Simulation summary

- vacancy-ordered double perovskite Cs2TiCl6, +2.25% shear deformation between [110] and [001]: GGA-PBEsol strain energy E_s 0.351 meV atom⁻¹, shearing stress (τ) 0.170 GPa
- Ru, +2.25% biaxial strain parallel to (10-10): PET-OMAD-S (machine-learned potential) strain energy E_s 26.59 meV atom⁻¹, average in-plane stress (σ_xx + σ_yy)/2 (tensile > 0) 13.77 GPa